Calculations on an aluminum substitutional on silicon in BaSr2MgSi2O8 in #164 with DD-RSH-CAM yield an ε(2+/1+) − Ev of 0.68 eV, an Ec − ε(2+/1+) of 7.88 eV, an ε(1+/0) − Ev of 1.45 eV, an Ec − ε(1+/0) of 7.10 eV, an ε(0/1-) − Ev of 2.64 eV and an Ec − ε(0/1-) of 5.91 eV.